Q: What does scalar-relativistic Hartree-Fock give for the Ca + Zn system (two neutral atoms in free space) (zero of energy at infinitely separated atoms, lowest electronic state obtained) (remark: not checked against measurements)?
A: The interatomic potential at 0.2 Å is 11117.8 eV, the interatomic potential at 0.25 Å is 6787.0 eV, the interatomic potential at 0.3 Å is 4367.3 eV, the interatomic potential at 0.35 Å is 2963.4 eV, the interatomic potential at 0.4 Å is 2107.4 eV and the interatomic potential at 0.45 Å is 1547.3 eV.

Task: estimate the scalar-relativistic Hartree-Fock result for the B + Zr system (two neutral atoms in free space) (zero of energy at infinitely separated atoms, lowest electronic state obtained) (remark: not checked against measurements).
Answer: interatomic potential at 0.125 Å 9360.0 eV, interatomic potential at 0.15 Å 6757.3 eV, interatomic potential at 0.2 Å 3935.1 eV, interatomic potential at 0.25 Å 2557.7 eV, interatomic potential at 0.3 Å 1744.3 eV and interatomic potential at 0.35 Å 1206.7 eV

Task: estimate the scalar-relativistic CCSD(T) result for an isolated pair of neutral Be and Na atoms (lowest electronic state found, relative to the separate atoms) (remark: not checked against measurements).
Answer: interatomic potential at 1.2 Å 8.902 eV, interatomic potential at 1.3 Å 7.004 eV, interatomic potential at 1.4 Å 5.579 eV, interatomic potential at 1.5 Å 4.448 eV, interatomic potential at 1.6 Å 3.528 eV and interatomic potential at 1.8 Å 2.176 eV

Task: estimate the scalar-relativistic CCSD(T) result for the Mn + Ni system (two neutral atoms in free space) (zero of energy at infinitely separated atoms, lowest electronic state obtained) (remark: not checked against measurements; less sure, as one determinant describes the pair poorly).
Answer: interatomic potential at 0.5 Å 1138.5 eV, interatomic potential at 1.4 Å 9.371 eV, interatomic potential at 1.6 Å 2.998 eV and interatomic potential at 1.8 Å 0.795 eV

Task: estimate the scalar-relativistic PBE0 result for the Mn + Os system (two neutral atoms in free space) (zero of energy at infinitely separated atoms, lowest electronic state obtained) (remark: not checked against measurements).
Answer: interatomic potential at 0.3 Å 10433.1 eV, interatomic potential at 0.35 Å 6925.0 eV, interatomic potential at 0.4 Å 4692.9 eV, interatomic potential at 0.45 Å 3273.3 eV, interatomic potential at 0.5 Å 2348.5 eV and interatomic potential at 0.6 Å 1272.0 eV

Q: What does scalar-relativistic PBE0 give for the Ar + Zr system (two neutral atoms in free space) (zero of energy at infinitely separated atoms, lowest electronic state obtained) (remark: not checked against measurements)?
A: The interatomic potential at 0.25 Å is 7840.6 eV, the interatomic potential at 0.3 Å is 5151.2 eV, the interatomic potential at 0.35 Å is 3592.5 eV, the interatomic potential at 0.4 Å is 2543.8 eV, the interatomic potential at 0.45 Å is 1807.3 eV and the interatomic potential at 0.5 Å is 1322.2 eV.

Q: What does scalar-relativistic r2SCAN give for an isolated pair of neutral Li and K atoms (lowest electronic state found, relative to the separate atoms) (remark: not checked against measurements)?
A: The interatomic potential at 0.25 Å is 952.0 eV, the interatomic potential at 0.3 Å is 656.2 eV, the interatomic potential at 0.35 Å is 463.1 eV, the interatomic potential at 0.4 Å is 334.5 eV, the interatomic potential at 0.45 Å is 247.5 eV and the interatomic potential at 0.5 Å is 188.0 eV.

Q: What does scalar-relativistic r2SCAN give for the P + Os system (two neutral atoms in free space) (zero of energy at infinitely separated atoms, lowest electronic state obtained) (remark: not checked against measurements)?
A: The interatomic potential at 0.6 Å is 877.8 eV, the interatomic potential at 0.7 Å is 517.8 eV and the interatomic potential at 0.8 Å is 316.4 eV.

Q: What does scalar-relativistic MP2 give for the Ca + Sb system (two neutral atoms in free space) (zero of energy at infinitely separated atoms, lowest electronic state obtained) (remark: not checked against measurements)?
A: The interatomic potential at 0.25 Å is 10510.2 eV, the interatomic potential at 0.3 Å is 6891.7 eV, the interatomic potential at 0.35 Å is 4648.0 eV, the interatomic potential at 0.4 Å is 3266.7 eV, the interatomic potential at 0.45 Å is 2376.0 eV and the interatomic potential at 0.5 Å is 1780.5 eV.

Task: estimate the scalar-relativistic r2SCAN result for the Se + Pt system (two neutral atoms in free space) (zero of energy at infinitely separated atoms, lowest electronic state obtained) (remark: not checked against measurements).
Answer: interatomic potential at 0.8 Å 553.5 eV, interatomic potential at 0.9 Å 340.7 eV and interatomic potential at 1 Å 211.2 eV

Q: What does scalar-relativistic Hartree-Fock give for the Nb + Xe system (two neutral atoms in free space) (zero of energy at infinitely separated atoms, lowest electronic state obtained) (remark: not checked against measurements)?
A: The interatomic potential at 0.8 Å is 653.6 eV, the interatomic potential at 0.9 Å is 422.7 eV, the interatomic potential at 1 Å is 284.1 eV, the interatomic potential at 1.1 Å is 195.1 eV, the interatomic potential at 1.2 Å is 136.0 eV and the interatomic potential at 1.3 Å is 95.63 eV.

Task: estimate the scalar-relativistic Hartree-Fock result for the H + In system (two neutral atoms in free space) (zero of energy at infinitely separated atoms, lowest electronic state obtained) (remark: not checked against measurements).
Answer: interatomic potential at 0.05 Å 9181.5 eV, interatomic potential at 0.07 Å 5733.8 eV, interatomic potential at 0.1 Å 3333.4 eV, interatomic potential at 0.125 Å 2303.3 eV, interatomic potential at 0.15 Å 1675.6 eV and interatomic potential at 0.2 Å 994.2 eV

Task: estimate the scalar-relativistic Hartree-Fock result for the He + Bi system (two neutral atoms in free space) (zero of energy at infinitely separated atoms, lowest electronic state obtained) (remark: not checked against measurements; lacks spin-orbit coupling, which matters here).
Answer: interatomic potential at 1.2 Å 14.17 eV, interatomic potential at 1.3 Å 9.957 eV, interatomic potential at 1.4 Å 7.232 eV, interatomic potential at 1.5 Å 5.457 eV, interatomic potential at 1.6 Å 4.293 eV and interatomic potential at 1.8 Å 3.013 eV

Task: estimate the scalar-relativistic PBE0 result for the Mn + Ge system (two neutral atoms in free space) (zero of energy at infinitely separated atoms, lowest electronic state obtained) (remark: not checked against measurements).
Answer: interatomic potential at 2 Å -0.870 eV and interatomic potential at 2.2 Å -1.644 eV

Q: What does scalar-relativistic Hartree-Fock give for the Cr + Hg system (two neutral atoms in free space) (zero of energy at infinitely separated atoms, lowest electronic state obtained) (remark: not checked against measurements)?
A: The interatomic potential at 2.2 Å is 2.103 eV, the interatomic potential at 2.4 Å is 1.028 eV and the interatomic potential at 2.6 Å is 0.512 eV.

Task: estimate the scalar-relativistic LDA result for the Xe + Pt system (two neutral atoms in free space) (zero of energy at infinitely separated atoms, lowest electronic state obtained) (remark: not checked against measurements; lacks spin-orbit coupling, which matters here).
Answer: interatomic potential at 1.2 Å 135.4 eV, interatomic potential at 1.3 Å 85.86 eV, interatomic potential at 1.4 Å 54.28 eV, interatomic potential at 1.5 Å 33.93 eV, interatomic potential at 1.6 Å 20.72 eV and interatomic potential at 1.8 Å 6.561 eV

Q: What does scalar-relativistic MP2 give for an isolated pair of neutral O and Si atoms (lowest electronic state found, relative to the separate atoms) (remark: not checked against measurements)?
A: The interatomic potential at 0.1 Å is 8486.1 eV, the interatomic potential at 0.125 Å is 5960.3 eV, the interatomic potential at 0.15 Å is 4409.3 eV, the interatomic potential at 0.2 Å is 2665.8 eV, the interatomic potential at 0.25 Å is 1722.1 eV and the interatomic potential at 0.3 Å is 1148.5 eV.

Task: estimate the scalar-relativistic ωB97M-V result for the He + Si system (two neutral atoms in free space) (zero of energy at infinitely separated atoms, lowest electronic state obtained) (remark: not checked against measurements).
Answer: interatomic potential at 0.25 Å 466.0 eV, interatomic potential at 0.3 Å 331.1 eV, interatomic potential at 0.35 Å 247.4 eV, interatomic potential at 0.4 Å 189.4 eV, interatomic potential at 0.45 Å 145.9 eV and interatomic potential at 0.5 Å 112.4 eV

Task: estimate the scalar-relativistic PBE0 result for an isolated pair of neutral As and In atoms (lowest electronic state found, relative to the separate atoms) (remark: not checked against measurements).
Answer: interatomic potential at 2.2 Å -0.996 eV and interatomic potential at 2.4 Å -1.561 eV

Task: estimate the scalar-relativistic LDA result for the Si + Se system (two neutral atoms in free space) (zero of energy at infinitely separated atoms, lowest electronic state obtained) (remark: not checked against measurements).
Answer: interatomic potential at 1.1 Å 51.39 eV, interatomic potential at 1.2 Å 32.20 eV, interatomic potential at 1.3 Å 18.67 eV, interatomic potential at 1.4 Å 9.285 eV, interatomic potential at 1.5 Å 2.937 eV and interatomic potential at 1.6 Å -1.229 eV

Q: What does scalar-relativistic LDA give for an isolated pair of neutral Br and Re atoms (lowest electronic state found, relative to the separate atoms) (remark: not checked against measurements)?
A: The interatomic potential at 0.35 Å is 8935.5 eV, the interatomic potential at 0.4 Å is 6111.4 eV, the interatomic potential at 0.45 Å is 4310.5 eV, the interatomic potential at 0.5 Å is 3083.1 eV, the interatomic potential at 0.6 Å is 1609.7 eV and the interatomic potential at 0.7 Å is 899.9 eV.

Task: estimate the scalar-relativistic PBE0 result for the P + Br system (two neutral atoms in free space) (zero of energy at infinitely separated atoms, lowest electronic state obtained) (remark: not checked against measurements).
Answer: interatomic potential at 0.2 Å 9869.3 eV, interatomic potential at 0.25 Å 6109.4 eV, interatomic potential at 0.3 Å 3962.5 eV, interatomic potential at 0.35 Å 2699.5 eV, interatomic potential at 0.4 Å 1925.4 eV and interatomic potential at 0.45 Å 1424.4 eV

Task: estimate the scalar-relativistic r2SCAN result for the He + N system (two neutral atoms in free space) (zero of energy at infinitely separated atoms, lowest electronic state obtained) (remark: not checked against measurements).
Answer: interatomic potential at 2 Å 0.276 eV, interatomic potential at 2.2 Å 0.132 eV, interatomic potential at 2.4 Å 0.063 eV and interatomic potential at 2.6 Å 0.030 eV

Task: estimate the scalar-relativistic ωB97M-V result for the P + La system (two neutral atoms in free space) (zero of energy at infinitely separated atoms, lowest electronic state obtained) (remark: not checked against measurements).
Answer: interatomic potential at 0.25 Å 8791.1 eV, interatomic potential at 0.3 Å 5827.7 eV, interatomic potential at 0.35 Å 3929.8 eV, interatomic potential at 0.4 Å 2744.0 eV, interatomic potential at 0.45 Å 1987.9 eV and interatomic potential at 0.5 Å 1485.1 eV

Task: estimate the scalar-relativistic Hartree-Fock result for the Si + La system (two neutral atoms in free space) (zero of energy at infinitely separated atoms, lowest electronic state obtained) (remark: not checked against measurements).
Answer: interatomic potential at 2 Å 2.112 eV and interatomic potential at 2.2 Å 0.303 eV

Task: estimate the scalar-relativistic Hartree-Fock result for an isolated pair of neutral Y and Re atoms (lowest electronic state found, relative to the separate atoms) (remark: not checked against measurements; lacks spin-orbit coupling, which matters here).
Answer: interatomic potential at 1.8 Å 6.862 eV, interatomic potential at 2 Å 3.286 eV and interatomic potential at 2.2 Å 1.668 eV

Task: estimate the scalar-relativistic ωB97M-V result for the Se + Xe system (two neutral atoms in free space) (zero of energy at infinitely separated atoms, lowest electronic state obtained) (remark: not checked against measurements).
Answer: interatomic potential at 2.2 Å 1.771 eV, interatomic potential at 2.4 Å 0.889 eV, interatomic potential at 2.6 Å 0.679 eV, interatomic potential at 2.8 Å 0.533 eV, interatomic potential at 3 Å 0.235 eV and interatomic potential at 3.25 Å 0.058 eV

Task: estimate the scalar-relativistic Hartree-Fock result for an isolated pair of neutral F and Os atoms (lowest electronic state found, relative to the separate atoms) (remark: not checked against measurements; lacks spin-orbit coupling, which matters here).
Answer: interatomic potential at 1.4 Å 5.171 eV, interatomic potential at 1.5 Å 1.525 eV and interatomic potential at 1.6 Å -0.437 eV

Q: What does scalar-relativistic PBE0 give for a system of two uncharged Au atoms in free space (zero of energy at infinitely separated atoms, lowest electronic state obtained) (remark: not checked against measurements)?
A: The interatomic potential at 0.45 Å is 8147.8 eV, the interatomic potential at 0.5 Å is 5648.0 eV, the interatomic potential at 0.6 Å is 2933.1 eV, the interatomic potential at 0.7 Å is 1641.3 eV, the interatomic potential at 0.8 Å is 958.1 eV and the interatomic potential at 0.9 Å is 578.2 eV.

Task: estimate the scalar-relativistic LDA result for the Be + C system (two neutral atoms in free space) (zero of energy at infinitely separated atoms, lowest electronic state obtained) (remark: not checked against measurements).
Answer: interatomic potential at 0.05 Å 5144.5 eV, interatomic potential at 0.07 Å 3316.9 eV, interatomic potential at 0.1 Å 2021.4 eV, interatomic potential at 0.125 Å 1452.3 eV, interatomic potential at 0.15 Å 1089.3 eV and interatomic potential at 0.2 Å 659.0 eV

Task: estimate the scalar-relativistic r2SCAN result for the V + Ge system (two neutral atoms in free space) (zero of energy at infinitely separated atoms, lowest electronic state obtained) (remark: not checked against measurements; r2SCAN's free V atom has a configuration that isn't the lowest in CCSD(T)).
Answer: interatomic potential at 0.9 Å 158.3 eV, interatomic potential at 1 Å 100.2 eV, interatomic potential at 1.1 Å 62.92 eV, interatomic potential at 1.2 Å 39.46 eV, interatomic potential at 1.3 Å 24.77 eV and interatomic potential at 1.4 Å 15.41 eV

Task: estimate the scalar-relativistic Hartree-Fock result for the Br + Sb system (two neutral atoms in free space) (zero of energy at infinitely separated atoms, lowest electronic state obtained) (remark: not checked against measurements).
Answer: interatomic potential at 1.3 Å 65.09 eV, interatomic potential at 1.4 Å 44.13 eV, interatomic potential at 1.5 Å 29.51 eV, interatomic potential at 1.6 Å 19.30 eV, interatomic potential at 1.8 Å 7.312 eV and interatomic potential at 2 Å 1.773 eV